Computed values

## amorphous-phase InGaZnO4, O atom (bonded to 1 In, 2 Ga and 1 Zn; 3.96 Å from the defect) at interstitial H (charge -1; as H on metal; nearest metals Ga at 1.6 Å, Ga at 2.1 Å, Zn at 3.3 Å, In at 3.3 Å and Ga at 3.3 Å)
HSE06 on r2SCAN geometries results
remark: such values missed their lab check; a learned potential made the glass; usually not the lowest form at this charge
¹⁷O quadrupolar coupling constant C_Q: -3.63 MHz